Q: What does rev-vdW-DF2 give for the conversion of adsorbed Mo(OH)Cl₃ and adsorbed hydrogen into adsorbed MoCl₃ and adsorbed H₂O on Mo(110) (remark: this method missed its lab check; only an estimate, as no saddle converged; further bonds break past the saddle; the top lies below the separated reactants or products)?
A: The ETS − EIS, with the reactants adsorbed separately as the initial state is 1.77 eV.

Q: What does optB88-vdW//rev-vdW-DF2 give for the reaction CH3C(CH3)O* + O* → CH3C(CH2)O* + OH* on Ru(0001) (remark: the same calculation in rev-vdW-DF2 missed its lab check; the barrier may be too low, as DFT didn't follow the whole path)?
A: The ETS − EIS, with the reactants adsorbed separately as the initial state is 0.96 eV.